crystal & symmetry & functional & remark & E_form [eV per atom] \\
\hline
TlSiTe3 & P-31m & rVV10 & - & -0.05 \\
LaAg4Si2 & I4/mmm & HSE06 hybrid DFT & - & 0.01 \\
ZrSeTe & C2/m, monoclinic & r2SCAN+rVV10+SOC & doubtful: it includes the strain energy of another functional's geometry & -1.31 \\
SnGaZn & Fmmm, orthorhombic & HSE06 hybrid DFT & doubtful: it relaxed to a cell whose proportions differ from the given one's by over 8% & 0.13 \\
IrTl4O4 & C2/m, monoclinic & HSE06 hybrid DFT & - & -0.56 \\
WTiHfSi6 & P2, monoclinic & r2SCAN meta-GGA & - & -0.42 \\
Hf3S5Te & P31m, trigonal & rVV10 & - & -1.53 \\
Sn3GeRuP4 & P1, triclinic & HSE06 hybrid DFT & - & -0.21 \\
NiCrO3 & R-3, rhombohedral & r2SCAN meta-GGA & - & -1.76 \\
Al4P2AsSb & Pmm2, orthorhombic & GGA-PBEsol & - & -0.38 \\
W4SiGe7 & Imm2, orthorhombic & GGA-PBEsol & - & -0.07 \\
MgInGa4Se8 & F-43m & MACE-MPA-0 (machine-learned potential) & - & -0.55 \\
AgMgKTe2 & I-4m2, tetragonal & PET-OMAD-S+D3(BJ) (machine-learned potential) & - & -0.71 \\
Hf5S2Se6Te2 & P3m1, trigonal & optB88-vdW & doubtful: it includes the strain energy of another functional's geometry & -1.40 \\
Li2SnO3 & Cmmm & r2SCAN meta-GGA & - & -2.06 \\
Li2KAs & R3m, rhombohedral & RPA@r2SCAN & - & -0.69 \\
In4P2BiSb & P3m1 & SOGGA & - & 0.02 \\
Ba3Sc2WO9 & P-3m1 & r2SCAN+D3(BJ) & - & -3.38 \\
MgHg3Se2Te2 & Cmm2 & DFT-LDA & - & -0.37 \\
NbW3 & Pm-3n, cubic & MS2 & doubtful: it includes the strain energy of another functional's geometry & 0.18 \\
InGeGaTe3 & I4mm, tetragonal & PET-OMat-S (machine-learned potential) & - & -0.19 \\
Ni5Ta & F-43m, cubic & DFT-LDA & - & -0.27 \\
AgV4GaC2 & P-6m2 & N12 & - & -0.44 \\
Au2AgSn2 & P-3m1 & optB88-vdW & - & -0.02 \\
AlInAsSb & Pmmn, orthorhombic & r2SCAN meta-GGA & doubtful: it includes the strain energy of another functional's geometry & 0.01 \\
InKO2 & R3m, rhombohedral & RPA@r2SCAN & - & -1.82 \\
In2Pd3 & P-3m1, trigonal & r2SCAN meta-GGA & - & -0.43 \\
InZrF5 & Imm2 & r2SCAN meta-GGA & - & -3.33 \\
Ti2Hf2Se5S3 & P1, triclinic & rVV10 & - & -1.31 \\
Ni2Ce3O6 & I4/mmm, tetragonal & HSE06 hybrid DFT & doubtful: it includes the strain energy of another functional's geometry & -2.89 \\
Zn2Li2RbCsS4 & C2, monoclinic & DFT-LDA & - & -1.22 \\
CdCu2GeSTe3 & Cm, monoclinic & AM05 & doubtful: it includes the strain energy of another functional's geometry & -0.18 \\